Task: estimate the PBE result for a (001)-cut slab of Co2Pd (parent-cubic {110} orientation, thickness of about 12 Å, with replacement of the outermost cobalt by nickel).
Answer: near-Fermi-level density of states (DOS, window half-width ≈ 0.2 eV) 1.383 states/eV per atom, spin polarization P close to the Fermi level -76.89 % and maximum site-projected spin moment 1.831 μ_B

Task: estimate the PBEsol result for Heusler VCo2Sn (remark: doubtful: the smearing may have much effect on the result).
Answer: magnetization M 0.73 μB/atom
Experimentally, it has a saturation moment per atom of 0.302 μB (L2_1 Heusler).

Q: What does PBEsol give for MgZrO3 (R3c)?
A: The calculated minimum vertical band gap is 4.608 eV.

Q: What does PBE+D3(BJ) give for a two-dimensional (2D) nanosheet of InGaSe2 (P6_3mc) (2 layers thick) (remark: doubtful)?
A: The reciprocal of the direction-averaged inverse hole effective mass is 1.985 m_e.

Task: estimate the vdW-DF-cx result for F substituting for S (next to 6 Pb) in Pb2SnS2Te (P3m1) (1 in 8) (remark: doubtful: it includes the strain energy of another functional's geometry).
Answer: substitution energy -1.49 eV

Q: What does PBE give for TaNb (Cmme)?
A: The a-axis lattice constant is 3.313 Å, the unit cell dimension b is 4.687 Å, the length of lattice vector c is 9.376 Å, the density is 12.49 g cm⁻³, the mean nearest-neighbour distance is 2.868 Å and the shortest interatomic distance is 2.865 Å.

Q: What does CHGNet 0.3.0+D3(BJ) (machine-learned potential) give for sphalerite-type CdTe?
A: The longitudinal sound speed in the polycrystalline material is 2.443 km s⁻¹, the polycrystalline transverse sound velocity is 0.564 km s⁻¹ and the Debye temperature derived from elastic moduli is 58.82 K.
Measurements on it find a longitudinal speed of sound of 3.4 km/s (zincblende, 300 K), a transverse speed of sound of 1.7 km/s (zincblende, 300 K) and a Debye temperature of 160 K (cubic).

Task: estimate the RPBE result for Co2AgCu2 (C2/m) (remark: doubtful: it includes the strain energy of another functional's geometry).
Answer: E_form 0.31 eV atom⁻¹

Task: estimate the PBEsol result for a (010) slab of HfTi2NbN4 (C2/m) (t_film = 6.1 Å).
Answer: mean nearest-neighbour distance 2.017 Å, distance between the top and bottom atomic planes of the slab 4.518 Å and shortest interatomic distance 1.951 Å

Task: estimate the HSE06@PBE result for a (001) slab of B1 CaO (t_film = 14.5 Å).
Answer: electron affinity (EA) 1.01 eV
Experiment gives CaO (Fm-3m) an electron affinity of 1 eV.

Q: What does r²SCAN give for a (101) slab of ThCr2Si2-type BaRh2As2 (t_film = 3.8 Å)?
A: The mean nearest-neighbour distance is 2.552 Å, the distance between the top and bottom atomic planes of the slab is 2.581 Å and the shortest interatomic distance is 2.352 Å.

Task: estimate the LDA result for Mg3Hg2S2Te3 (Cm).
Answer: reciprocal of the direction-averaged inverse hole effective mass 0.493 m_e